Computed values

| Formula | experimental value | Method | Length of lattice vector a [Å] |
|---|---|---|---|
| B1 BaS | a = 6.37 Å (rocksalt, 298 K) | HSE06+D3 | 6.312 |